Calculated properties

Calculations on the etch step (*O)2(*S)SiF + HF(g) + NH3(g) → (*O)(*S)SiF2 + *OH + NH3(g) (HF breaking the Si-O back bond, with NH3 as the proton's relay; S in place of one of the site's O neighbours) on α-cristobalite SiO2(101) with 4.9 single silanols per nm² (1.63 nm² cell) with rev-vdW-DF2//r²SCAN+rVV10 (remark: not checked against measurements; a proton is already shared or passed in the adsorbed state) yield an E_coads of both molecules before reaction (negative if bound) of -1.66 eV.